Simulation summary

NiAs-type VP (P6$_3$/mmc) | RPBE//rev-vdW-DF2 (remark: not checked against measurements) | ΔE$_f$ (from solid V and black phosphorus) -0.82 eV/atom
the gas-phase reaction TeH(hmds) → Te + SiMe3(NHSiMe3), hmds: bis(trimethylsilyl)amido | transition-state theory on CCSD(T)//PBE0-D3(BJ) (remark: not checked against measurements; the products need a change of spin) | log10 of the high-pressure-limit unimolecular rate constant k∞ in s⁻¹ at 200 °C -2.1 | log10 of the high-pressure-limit unimolecular rate constant k∞ in s⁻¹ at 300 °C 0.6 | log10 of the high-pressure-limit unimolecular rate constant k∞ in s⁻¹ at 400 °C 2.4